rhombohedral FrBO2 in R-3c / r2SCAN meta-GGA / enthalpy of formation: -2.38 eV per atom
Sr2ScAu4Ga3 in P-4m2 / r2SCAN meta-GGA / enthalpy of formation: -0.67 eV per atom
C15 MgCu2 / r2SCAN meta-GGA / enthalpy of formation: -0.13 eV per atom [experimental value: formation enthalpy = -33.55 kJ/mol (298 K)]
tetragonal La2CuGa10 in I4/mmm / r2SCAN meta-GGA / enthalpy of formation: -0.49 eV per atom
triclinic BaCo2(P2O7)2 in P-1 / r2SCAN+U / enthalpy of formation: -2.33 eV per atom
monoclinic KPbHgCl5 in C2/c / r2SCAN+rVV10 / enthalpy of formation: -1.38 eV per atom
Tl3Cu2PdBr8 in P-3m1 / r2SCAN+rVV10 / enthalpy of formation: -0.59 eV per atom
monoclinic Ba2CoInO5 in P21 / r2SCAN+U / enthalpy of formation: -2.18 eV per atom
NbMnIrGa in F-43m / r2SCAN meta-GGA / enthalpy of formation: -0.39 eV per atom
monoclinic Ba2DyAg5S6 in C2/m / r2SCAN meta-GGA / enthalpy of formation: -1.24 eV per atom
orthorhombic Gd3Ru4Si12 in Cmce / r2SCAN meta-GGA / enthalpy of formation: -0.64 eV per atom
monoclinic Sn6TeSe3S2 in C2/m / r2SCAN+rVV10 / enthalpy of formation: -0.40 eV per atom
PdPt3Cu2 in P-3m1 / r2SCAN meta-GGA / enthalpy of formation: -0.14 eV per atom
SmHoNCl3 in C2/m / r2SCAN+rVV10 / enthalpy of formation: -2.53 eV per atom
rhombohedral Mg12Ga6Sn in R-3 / r2SCAN meta-GGA / enthalpy of formation: -0.08 eV per atom
trigonal Rb3Gd(BO3)2 in P-3m1 / r2SCAN meta-GGA / enthalpy of formation: -2.62 eV per atom
orthorhombic BaPt5Si3 in Cmcm / r2SCAN meta-GGA / enthalpy of formation: -0.88 eV per atom
monoclinic Tl2Cd2TeO6 in C2/m / r2SCAN meta-GGA / enthalpy of formation: -1.12 eV per atom
orthorhombic Zr3CoC in Cmcm / r2SCAN meta-GGA / enthalpy of formation: -0.50 eV per atom
orthorhombic SrEuZnTe3 in Cmcm / r2SCAN+rVV10 / enthalpy of formation: -1.45 eV per atom
orthorhombic ZrIrIn2 in Cmcm / r2SCAN meta-GGA / enthalpy of formation: -0.48 eV per atom
orthorhombic La2WO6 in P212121 / r2SCAN meta-GGA / enthalpy of formation: -3.27 eV per atom [experimental value: La2WO6 (phase not stated): formation enthalpy = -2807 kJ/mol]
monoclinic Tl2CaTa2O7 in C2/m / r2SCAN+rVV10 / enthalpy of formation: -2.66 eV per atom
trigonal ZnPtPuO6 in P-31c / r2SCAN meta-GGA / enthalpy of formation: -1.66 eV per atom
SrCrPa2O8 in Cmmm / r2SCAN meta-GGA / enthalpy of formation: -3.21 eV per atom
monoclinic LiAcTeO5 in C2/c / r2SCAN meta-GGA / enthalpy of formation: -2.28 eV per atom
orthorhombic Ag14AuIn in Amm2 / r2SCAN meta-GGA / enthalpy of formation: -0.03 eV per atom
cubic Pd3Te4 in Fd-3m / r2SCAN+rVV10 / enthalpy of formation: -0.32 eV per atom
ZrPdAu in I4mm / r2SCAN meta-GGA / enthalpy of formation: -0.80 eV per atom
K2AgInCl6 in P21/c / r2SCAN+rVV10 / enthalpy of formation: -1.68 eV per atom
triclinic LiAg2(BF4)F2 in P1 / r2SCAN meta-GGA / enthalpy of formation: -2.32 eV per atom
Ca2AgZn7 in P-4m2 / r2SCAN meta-GGA / enthalpy of formation: -0.23 eV per atom